Simulation summary

crystal & space group & system & method & result & observed \\
\hline
strontium zirconium palladium silicide SrZrPd4Si4 & No. 99 & - & MACE-MPA-0 (machine-learned potential) & min. optical phonon freq. at Γ (imag. as negative) 44.75 1/cm & - \\
BaPbZrSnO6 & No. 47 & - & MACE-MPA-0 (machine-learned potential) & min. optical phonon freq. at Γ (imag. as negative) -110.1 1/cm & - \\
scandium bismuth iron oxide ScBi2FeO6 & No. 146 & - & DFT-PBEsol & min. optical phonon freq. at Γ (imag. as negative) 85.97 1/cm & - \\
NiRu & P4/mmm & - & DFT (LDA) & min. optical phonon freq. at Γ (imag. as negative) 189.3 1/cm & - \\
cubic PbTiO3 & Pm-3m & - & DFT-PBE & min. optical phonon freq. at Γ (imag. as negative) -183.6 1/cm; mean electronic dielectric constant ε∞ 8.545; direction-averaged n(0) 2.923; signed birefringence (nε − nω) 0.000 & PbTiO3 (P4mm): electronic permittivity = 7 (300 K), refractive index = 2.668 (ceramic, at 633 nm) \\
lanthanum lutetium aluminum oxide La2LuAlO6 & No. 146 & - & MACE-MPA-0 (machine-learned potential) & min. optical phonon freq. at Γ (imag. as negative) 117.7 1/cm & - \\
MoSSe & - & two-dimensional (2D) nanosheet, under an in-plane biaxial strain of +4.8% & revPBE & min. optical phonon freq. at Γ (imag. as negative) 108.1 1/cm & - \\
SnSi3C4 & P-43m & -0.5% uniaxial strain along [111] & GFN1-xTB (tight binding) & min. optical phonon freq. at Γ (imag. as negative) 189.2 1/cm & - \\
C15 SrPd2 & Fd-3m & on the lattice of SrRh2 & DFT-r2SCAN & min. optical phonon freq. at Γ (imag. as negative) 81.86 1/cm & - \\
1T-PtSe2 & P-3m1 & -3% biaxial strain in the (0001) plane & PBE+D3(BJ) & min. optical phonon freq. at Γ (imag. as negative) 166.6 1/cm & - \\
NiMo2 & P-3m1 & - & EAM (force field) & min. optical phonon freq. at Γ (imag. as negative) 79.68 1/cm & - \\
Ag2GeS3 & Cc & - & SevenNet-0 (machine-learned potential) & min. optical phonon freq. at Γ (imag. as negative) 28.30 1/cm & - \\
Ga3Al3PAs5 & No. 156 & - & PET-OMat-S+D3(BJ) (machine-learned potential) & min. optical phonon freq. at Γ (imag. as negative) 38.83 1/cm & - \\
Ge3Si5 & No. 38 & - & SevenNet-0 (machine-learned potential) & min. optical phonon freq. at Γ (imag. as negative) 95.09 1/cm & - \\
SnCuPF & No. 123 & - & DFT-r2SCAN & min. optical phonon freq. at Γ (imag. as negative) -51.07 1/cm & - \\
SnGeSi2O8 & No. 71 & - & DFT-PBE & min. optical phonon freq. at Γ (imag. as negative) 133.6 1/cm & - \\
rock-salt CsF & No. 225 & under biaxial strain of +3% in the (001) plane & DFT-PBEsol & min. optical phonon freq. at Γ (imag. as negative) 78.24 1/cm & - \\
SiGe & Imm2 & -2.25% biaxial strain in the (100) plane, other dimensions held & Tersoff (force field) & min. optical phonon freq. at Γ (imag. as negative) 152.3 1/cm & - \\
2H-ZnS & - & under biaxial strain of -1.2% in the (11-20) plane & DFT-PBE & min. optical phonon freq. at Γ (imag. as negative) 65.04 1/cm; mean electronic dielectric constant ε∞ 5.840; direction-averaged n(0) 2.417 & unstrained ZnS (phase not stated): electronic permittivity = 5.2, refractive index = 2.26 (below the gap) \\
ZrTi3Si3Ge & No. 6 & - & PET-OMAD-S (machine-learned potential) & min. optical phonon freq. at Γ (imag. as negative) 137.8 1/cm & - \\
Sn2SSe & - & two-dimensional (2D) nanosheet, in the unit cell of Pb2SSe & PET-OMAD-S (machine-learned potential) & min. optical phonon freq. at Γ (imag. as negative) 41.98 1/cm & - \\
indium aluminum antimonide InAlSb2 & No. 160 & -1% uniaxial strain parallel to [0001] & DFT-PBE & min. optical phonon freq. at Γ (imag. as negative) 39.83 1/cm & - \\
ZnTeO4 & No. 216 & - & DFT-PBE & min. optical phonon freq. at Γ (imag. as negative) -137.8 1/cm & - \\
Ni6Si2Ge & No. 174 & - & PET-OMat-S (machine-learned potential) & min. optical phonon freq. at Γ (imag. as negative) 100.7 1/cm & - \\